[one-shot HSE06 on r2SCAN+rVV10 orbitals and geometries] free-standing (-101) slab of monoclinic (P21/c) Hf0.5Zr0.5O2 with 8 cation layers, hafnium and zirconium occupying alternate planes, 1 HCl added to each face of the 35 Å² cell (remark: not checked against measurements): surface energy σ (mean of both faces, relative to the crystal and free HCl at 0 K) = 0.4 J m-2, E − E_ref (ref.: bulk monoclinic P21/c with isolated HCl at 0 K) = 105.0 meV per cation, mean HCl uptake energy per molecule, relative to the adsorbate-free film (negative if downhill) = -2.253 eV